DFT results

DFT (PBEsol) gives ordered Cs₀.₅Li₀.₅Br₀.₂₅Cl₀.₇₅ (No. 115) an effective mass of electrons of 0.39 m_0.
HSE06@PBE predicts that Na4SnS4 (P-421c) has a calculated lowest direct band-gap energy E_dir of 3.148 eV.
DFT-LDA gives Sr-site Ba in C15 SrAl₂ (Ba doping level: 25%) an average DOS within approximately ±0.4 eV of the Fermi level of 0.515 states/eV per atom.
r2SCAN+rVV10 gives the (11-20) surface of Ga2Al2PAs3 (R3m) (9.8 Å film) (remark: doubtful: it includes the strain energy of another functional's geometry) an E_surf of 0.96 J/m^2.
DFT-LDA gives Al₃BAs₄ (No. 160) a volume of 20.2 Å³/atom.
DFT (PBE) predicts that the (100) face of TaAsP (No. 12) (12.1 Å thick) has an E_vac − EF of 4.65 eV.
HSE06@PBE gives a nanosheet of ordered Hf₀.₅Zr₀.₅S₂ (No. 12) (number of layers: 3) a calculated lowest direct band-gap energy E_dir of 1.963 eV.
vdW-DF2 gives a neutral vacant Si site (site 2 of 4) in ordered Sn₀.₁Si₀.₄Ge₀.₅ (No. 8) (30-atom host supercell, chemical potentials taken from the elemental phases) (remark: doubtful: it includes the strain energy of another functional's geometry) an E_form of 1.24 eV.